DFT results

According to SG4, NbMoRuPt in Ama2 has a mean atomic volume of 15.3 A^3/atom.
According to DD-RSH-CAM, Mg2ZnO3 in Immm has a calculated band-gap energy of 6.59 eV.
According to MACE-MPA-0+D3(BJ) (machine-learned potential), Cs2TlVSe4 in I-42m (remark: without LO-TO splitting) has a highest Γ-point phonon frequency of 362 1/cm.
At the HSE06 level, Cu2HgGeTeSSe2 in P1 shows a mean atomic volume of 23.9 A^3/atom.